First-principles data

Compound  Symmetry  Case  experiment  Theory  Remark  Result
Ca-Cu-Sn compound CaCuSn  Pnma, #62  neutral point defect Sn_Ca, 24-atom supercell  -  HSE06 hybrid DFT  -  density of states within about 0.4 eV of the Fermi level 0.363 states/eV per atom
Y₄SnC₂Bi  P6̄m2, #187  neutral point defect Vac_Y (site 1 of 2), 32-atom supercell  -  DFT (PBEsol)  -  density of states within about 0.4 eV of the Fermi level 0.467 states/eV per atom
ordered RbCl₀.₈I₀.₂  C2/m, #12  (100) surface plane, 20.5 Å slab  -  r2SCAN meta-GGA  -  surface energy 0.26 J/m²
Sc-Zr-Pd compound Sc₂ZrPd₃  P4/mmm, #123  (110) surface plane, 4.6 Å slab  -  r2SCAN meta-GGA  -  mean distance to the nearest neighbour 2.672 Å; distance between the film's outermost nuclei 2.417 Å; shortest distance between two atoms 2.668 Å
Cs₂PbCl₆ (cesium lead chloride)  P3̄m1, #164  -  -  DFT (PBEsol)  -  static dielectric constant 7.5
LaZrPd2Sb2  P-3m1  -  -  PET-OMat-S (machine-learned potential)  -  lowest optical phonon at the zone centre (negative if imaginary) 55.73 cm⁻¹
Ru-Cu-Al compound Ru₂CuAl₃  Cmmm, #65  (010) surface plane, 18.7 Å slab  -  vdW-DF-cx  doubtful: it includes the strain energy of another functional's geometry  surface energy 2.43 J/m²
CaZnO₂ (calcium zinc oxide)  Pnma, #62  -  -  MACE-MPA-0 (machine-learned potential)  -  shear modulus (Hill average) 54.41 GPa; Young's modulus (Hill average) 137.7 GPa; Poisson's ratio (Hill average) 0.266; longitudinal speed of sound in a polycrystal 6.092 km/s; transverse speed of sound in a polycrystal 3.442 km/s; elastic Debye temperature 492.1 K
La-Pd-Sn compound LaPdSn₂  Cmcm, #63  (001) surface plane, 9.3 Å slab  -  r2SCAN+SOC  -  work function 4.04 eV
LaNiRuGe₂ (lanthanum nickel ruthenium germanide)  F222, #22  -  -  r2SCAN meta-GGA  -  volume 18.1 Å³ per atom
ZrTiGe (zirconium titanium germanide)  P6̄2m, #189  (101̄0) surface plane, 18.3 Å slab  -  DFT (PBEsol)  -  surface energy 2.39 J/m²
Mg-Ag-In compound Mg₂Ag₃In  P3̄m1, #164  (101̄0) surface plane, 4.1 Å slab  -  HSE06 hybrid DFT  -  computed band gap 0.00 eV
Ag₃SbTe₄  Pmn2₁, #31  point defect Si_Sb, 1/4 substitution  -  r2SCAN meta-GGA  -  substitution energy -0.35 eV
BaO (barium oxide)  -  (101̄0)-oriented film, t ≈ 8 Å, outermost Ba atoms replaced with Pb  -  r2SCAN meta-GGA  -  computed band gap 1.77 eV
Ti₂PS₂  R3̄m, #166  free-standing 2D crystal, 3-layer stack  -  r2SCAN+D3(BJ)  -  cleavage energy 0.52 J/m²
ZrPd2Ag  P4/mmm  -  -  HSE03  -  computed band gap 0.00 eV
AuAl  P4/nmm  neutral Au vacancy, 32-atom cell, Al-rich  -  HSE06 hybrid DFT  doubtful: it includes the strain energy of another functional's geometry  formation energy 0.52 eV
PbSnSSe  R3m, #160  (112̄0) surface plane, 10.5 Å slab  -  HSE06 hybrid DFT  doubtful: the cells may differ in a second way, such as a distortion that only some of them made, so their differences needn't come from the stated change  computed smallest direct gap 1.146 eV
Cu2STe  I-42d  neutral S-on-Te antisite, 32-atom cell  -  PBEsol+DMFT  -  largest lasting moment of a d shell in the paramagnet 0.020 μB; largest instantaneous moment of a d shell 0.448 μB
Ru-Rh-Pd compound RuRh₂Pd  R3̄m, #166  (112̄0) surface plane, 6.7 Å slab  -  r2SCAN meta-GGA  -  computed band gap 0.00 eV
Bi₂Te₂Se  P2₁/m, #11  (010) surface plane, 10.8 Å slab  Bi2Te2Se (R-3m): band gap 0.3 eV (n-type)  BLYP  doubtful: the cell's symmetry or starting geometry may have kept it from a lower structure  computed band gap 0.36 eV
Ge₇C  Pmm2, #25  point defect P_Ge (site 2 of 5), x_P = 3.57%  -  DFT (PBEsol)  -  density of states within about 0.4 eV of the Fermi level 0.121 states/eV per atom
AgIn₂AsSe₂  I4̄m2, #119  -  -  HISS+SOC  -  computed smallest direct gap 0.796 eV
Sr₄HfO₆ (strontium hafnium oxide)  R3̄c, #167  neutral point defect Vac_Sr (8-fold site), 44-site supercell, all Δμ = 0 relative to the elemental phases  -  HSE06 hybrid DFT  doubtful: it includes the strain energy of another functional's geometry  formation energy 8.84 eV